Crystal & Symmetry & Case & Theory & Remark & Surface formation energy [J/m2] \\
\hline
CsLiTlBi & R3m & (11$\bar{2}$0) facet, 7.3 Å film & BEEF-vdW & doubtful: it includes the strain energy of another functional's geometry & 0.29 \\
ScAlO$_{3}$ & P2$_{1}$/m & (010) facet, 11.3 Å film & PBEsol & - & 1.56 \\
SrCa2Au3 & P4/mmm & (110) surface, 7.7 Å film & r2SCAN+SOC & doubtful: it includes the strain energy of another functional's geometry & 0.68 \\
CaPdBi & Pnma & (100) surface, 7.4 Å film & PET-OMat-S (machine-learned potential) & - & 0.67 \\
Cu$_{5}$Ge & Cmmm & (100) facet, 5.5 Å film & HSE06 & doubtful: it includes the strain energy of another functional's geometry & 1.30 \\
ordered Hf$_{0.5}$Ti$_{0.5}$SiO$_{4}$ & Immm & (010) facet, 9.4 Å film & PBEsol & - & 1.05 \\
W$_{2}$Al & P$\bar{3}$m1 & (11$\bar{2}$0) facet, 11.1 Å film & HSE06 & doubtful: it includes the strain energy of another functional's geometry & 2.76 \\
CaAuZn$_{3}$ & Cmcm & (110) facet, 5.1 Å film & SevenNet-0 (machine-learned potential) & - & 0.62 \\
Mg$_{3}$Au$_{2}$Zn$_{2}$ & Cmmm & (110) facet, 11.9 Å film & PBEsol & - & 1.16 \\
Li$_{2}$CdGe & Fm$\bar{3}$m & (110) facet, 9.0 Å film & r2SCAN+rVV10 & doubtful: it includes the strain energy of another functional's geometry & 0.61 \\
strontium ferromolybdate (100) & I4/m & t_film = 8.3 Å & r²SCAN & doubtful & 1.21 \\
V$_{2}$W$_{7}$ & P$\bar{3}$m1 & (10$\bar{1}$0) facet, 15.2 Å film & optB88-vdW & doubtful: it includes the strain energy of another functional's geometry & 3.63 \\
Ti2RuNiSb2 & I-42d & (110) surface, 10.6 Å film & BLYP & doubtful: it includes the strain energy of another functional's geometry & 1.09 \\
MgRu$_{2}$Sn$_{2}$ & P4/mbm & (100) facet, 3.7 Å film & r2SCAN+SOC & doubtful: it includes the strain energy of another functional's geometry & 1.69 \\
HfIrAl$_{2}$ & Cmcm & (010) facet, 4.8 Å film & r²SCAN & - & 2.06 \\
ZrBi & P2$_{1}$3 & (001) facet, 11.5 Å film & HSE06 & doubtful: it includes the strain energy of another functional's geometry & 1.01 \\